Calculated properties

HSE06+D3(BJ)//r2SCAN+rVV10 run on Ni_n cluster (n = 6) on a clean wurtzite ZnO(10-10) slab, most stable structure located, not reacted with the substrate (remark: the same calculation in r2SCAN+rVV10 missed its lab check) finished: binding energy per atom against free atoms (positive if bound) = 2.81 eV, energy to split into adsorbed clusters of 4 and 2 atoms = 1.21 eV
r2SCAN+rVV10 run on Pd_6/SiO2(101) (α-cristobalite, 2.4 OSiMe3 nm⁻², 2.4 OH nm⁻²), most stable structure located, not reacted with the substrate (remark: this method missed its lab check; may include a change of the surface itself; an atom lies within the surface) finished: binding energy per atom against free atoms (positive if bound) = 2.61 eV
PBEsol run on InP(110)-supported Nb_2 cluster (bare support), lowest-energy isomer located, incl. any surface reaction (remark: the same calculation in r2SCAN+rVV10 missed its lab check; an atom lies within the surface; the lowest form lies wholly beneath the top layer; it reacts with the surface, and a lower structure may well be missing; the program warned about an electronic state) finished: binding energy per atom against free atoms (positive if bound) = 7.08 eV
PBEsol run on Sb_5 on unpassivated Ge(100) p(2×2) (buckled-dimer reconstruction), most stable structure located, not reacted with the substrate (remark: the same calculation in r2SCAN+rVV10 missed its lab check; may include a change of the surface itself) finished: binding energy per atom against free atoms (positive if bound) = 3.29 eV, energy to split into adsorbed clusters of 3 and 2 atoms = -0.21 eV
PBEsol run on Nb_n (n = 5) on bare rutile-phase TiO2(110), most stable structure located, not reacted with the substrate (remark: the same calculation in r2SCAN+rVV10 missed its lab check; rests on an intact structure that is metastable against reacting with the surface; the program warned about an electronic state; depends on the slab's thickness) finished: binding energy per atom against free atoms (positive if bound) = 6.43 eV
HSE06+D3(BJ)//r2SCAN+rVV10 run on a 2-atom Pd cluster on a free monolayer of MoS2, with one top S in 16 missing, lowest form found, unreacted with the surface (remark: the same calculation in r2SCAN+rVV10 missed its lab check; the flat form isn't level) finished: binding energy per atom against free atoms (positive if bound) = 3.33 eV
PBEsol run on a 3-atom Nb cluster on Ru(0001), with a full layer of H in fcc hollows, lowest form found, unreacted with the surface (remark: the same calculation in r2SCAN+rVV10 missed its lab check; rests on an intact structure that is metastable against reacting with the surface; the program warned about an electronic state) finished: binding energy per atom against free atoms (positive if bound) = 6.10 eV
r2SCAN+rVV10 in VASP run on Nb_4 cluster supported on a WS2 monolayer, most stable structure located, not reacted with the substrate (remark: this method missed its lab check) finished: binding energy per atom against free atoms (positive if bound) = 3.99 eV
PBEsol run on Pt 3-atom cluster supported on TiN(111) with a complete F layer occupying the next layer of N sites, lowest-energy isomer located, incl. any surface reaction (remark: the same calculation in r2SCAN+rVV10 missed its lab check; it reacts with the surface, and a lower structure may well be missing; the program warned about an electronic state; an idealized termination) finished: binding energy per atom against free atoms (positive if bound) = 5.02 eV
HSE06+D3(BJ)//r2SCAN+rVV10 run on a 6-atom Sn cluster on Si(100)-(2×1), with one H on each dimer atom, lowest form found, unreacted with the surface (remark: the same calculation in r2SCAN+rVV10 missed its lab check) finished: binding energy per atom against free atoms (positive if bound) = 2.82 eV
rev-vdW-DF2 run on a 4-atom Mn cluster on monolayer MoTe2, lowest form found, unreacted with the surface (remark: the same calculation in r2SCAN+rVV10 missed its lab check; rests on an intact structure that is metastable against reacting with the surface) finished: binding energy per atom against free atoms (positive if bound) = 1.62 eV
HSE06+D3(BJ)//r2SCAN+rVV10 run on 4-atom iridium nucleus on the clean monoclinic ZrO2(-111) surface, most stable structure located, not reacted with the substrate (remark: the same calculation in r2SCAN+rVV10 missed its lab check) finished: binding energy per atom against free atoms (positive if bound) = 4.58 eV